First-principles data

According to DFT (r2SCAN), SrCdO2 (Pnma) has an electron band mass of 0.29 mₑ.

According to DFT (r2SCAN), MgPbSe2 (P-3m1, No. 164) has an electron band mass of 0.28 mₑ.

At the mTASK level, In2GaPAs2 (Imm2, No. 44) shows an electron band mass of 0.07 mₑ.

At the DFT (r2SCAN) level, Li2AlGaSe4 (I-4, No. 82) shows an electron band mass of 0.31 mₑ.